Compound & Symmetry & System & Theory & Remark & net magnetization [μ_B/atom] \\
\hline
Cs2NiCl5 & I4mm & - & DFT (LDA) & - & 0.12 \\
Pu2Ni2Sn & P4/mbm & - & LDA+SOC & not the ground state & 1.73 \\
Mn2FeB2 & P4/mbm & (101) surface plane, 9.0 Å film & DFT-r2SCAN & - & 1.43 \\
CoPt5 & Cmmm & (100) surface plane, 7.7 Å film & DFT-PBEsol & - & 0.54 \\
MnIrCoAl & F-43m & - & DFT-r2SCAN & - & 1.04 \\
Fe2P2O7 & - & (010) film, about 12 Å thick, with Cr for the outermost Fe & DFT-r2SCAN & - & 0.73 \\
NiCO5 & P1 & - & r2SCAN+rVV10 & doubtful: the run may have ended in a false, metastable or unconverged electronic or spin state & 0.29 \\
GdCr2Si2 & I4/mmm & (100) surface plane, 5.7 Å film & DFT-r2SCAN & - & 3.01 \\
CsMoO3 & P21/m & (001) surface, 14.2 Å film & DFT-r2SCAN & - & 0.20 \\
FeZn2 & Cmcm & (001) surface plane, 10.5 Å film & DFT-PBEsol & - & 0.74 \\
VO2 & Cmcm & - & PBEsol+SOC & - & 0.33 \\
RhPd4Ni4 & - & (100) film, about 8 Å thick (on the ordered crystal's own axes), with Pt for the outermost Ni & BEEF-vdW & - & 0.53 \\
Ba2CuP2O8 & C2/m & (001) surface plane, 6.6 Å film & DFT-r2SCAN & not the ground state & 0.08 \\
Zr3Fe2Rh & P4/mmm & - & vdW-DF-cx & - & 0.16 \\
CoPt4Cu7 & P2/m & - & DFT-PBEsol & - & 0.22 \\
NiF5 & C2/c & - & r2SCAN+D3(BJ) & - & 0.17 \\
Ba2SrFe2PbO9 & P-3m1 & - & LAK & - & 0.53 \\
Hf5Mn4Ru & P4/mmm & - & DFT-r2SCAN & - & 0.96 \\
Ca2MgCoRh & C2/c & - & DFT-HSE06 & - & 0.38 \\
GdCuO3 & Pnma & (100) surface, 6.2 Å film & DFT-PBEsol & - & 1.40 \\
Na2BaFeV2O8 & P-3m1 & - & DFT-r2SCAN & - & 0.29 \\
U2Ir2In & P4/mbm & (100) surface plane, 11.4 Å film & DFT-HSE06 & - & 0.89 \\
FeRh2Al8 & Immm & - & DFT-r2SCAN & not the ground state & 0.12 \\
Fe5Pt5Pd2 & - & (100) film, about 12 Å thick (on the ordered crystal's own axes), with Ni for the outermost Fe & DFT-r2SCAN & - & 1.35 \\
Ca4MnCoTa2O12 & P-1 & - & EV93 & - & 0.31 \\
Fe2CoGe & F-43m & (110) surface plane, 8.0 Å film & DFT-HSE06 & - & 1.87 \\
Rh2Ni3 & Immm & (001) surface plane, 6.4 Å film & DFT-PBEsol & - & 0.56 \\
BaEu2NiO5 & Immm & (100) surface, 5.7 Å film & DFT-PBEsol & - & 1.48 \\
U3FePt2Ga3 & P-6 & - & DFT-PBEsol & doubtful & 0.47 \\
AmCl3 & P63/m & - & OFR2 & - & 1.50 \\
LaFeSi2 & R-3m & (11-20) surface plane, 7.8 Å film & v2-sregTM & - & 0.38 \\
cotunnite-type MnF2 & Pnma & (010) surface, 10.5 Å film & r2SCAN+rVV10 & not the ground state & 1.67 \\